DFT results

Q: What does WC give for CuInSn in P4/nmm?
A: The density of electronic states g(E) within roughly 0.2 eV on either side of the Fermi level is 0.394 states/eV per atom.

Task: estimate the DFT-r2SCAN result for TiV₂Ru in F4̄3m (under 9 GPa pressure) (remark: without LO-TO splitting).
Answer: highest optical phonon frequency at Γ 303 cm⁻¹

Q: What does DFT-r2SCAN give for Nb₅Mo in Cmmm (-3.6% strain applied along the [010] axis)?
A: The a is 4.755 Å, the unit-cell parameter b is 13.42 Å, the c-axis length is 3.296 Å, the ρ is 8.854 g/cm^3, the mean nearest-neighbour (NN) spacing is 2.753 Å and the minimum first-shell coordination distance d_min of Mo is 2.723 Å.

Task: estimate the PET-OMAD-S+D3(BJ) (machine-learned potential) result for ordered Sc₀.₄In₀.₄Ga₀.₂N in R3m.
Answer: arithmetic mean of the Voigt and Reuss shear moduli 102.0 GPa, Hill-averaged Young's modulus 262.2 GPa, stiffness matrix element C11 360.7 GPa, stiffness matrix element C12 146.3 GPa, stiffness matrix element C13 112.3 GPa and stiffness matrix element C33 367.3 GPa

Q: What does OFR2 give for InAl4PAs4 in R3m (-1.5% uniaxial strain along [0001])?
A: The average volume per atom is 23 Å^3/atom.

Task: estimate the DFT-PBEsol result for RuNiZn₂ in P4/mmm.
Answer: average volume per atom 12 Å^3/atom

Task: estimate the PBEsol+D3 result for Rb₂CdO₂ in I4/mmm.
Answer: heat of formation -1.3 eV per atom

Q: What does rVV10 give for SrHfPd₂ in P4/mmm?
A: The density of electronic states g(E) within roughly 0.2 eV on either side of the Fermi level is 0.613 states/eV per atom and the mean Fermi velocity ⟨vF⟩ is 4.533 10⁵ m/s.